* LaPtGaN (space group P4/nmm), +2.4% uniaxial strain along [100]: SCAN calculated E_gap 0.00 eV
* Sr2InBiO2Te3 (space group Cm): HSE12s calculated E_gap 0.75 eV
* NbWCN (space group P3m1), pressurized to 6 GPa: r²SCAN calculated E_gap 0.00 eV
* Li2TeCl6 (space group P-31m), +4.5% uniaxial strain along [1-100], other dimensions held: rev-vdW-DF2 calculated E_gap 2.58 eV